{"compound": "transition state in the aqueous cleavage of the Nb-N bond of NbO(OH)2-NHNbO(OH)2 (a cluster model of the oxidised surface of a nitride of Nb) by acid hydrolysis with H3O⁺", "system": "3 further explicit waters, etchant at 1 mol/L, hydrolysis; at this point: Nb-N breaks", "method": "ωB97M-V/SMD//B3LYP-D4", "Wiberg bond order between the central Nb and the leaving N": 0.05, "IAO partial charge of the central Nb [e]": 1.86, "leaving N atom charge (IAO) [e]": -0.89}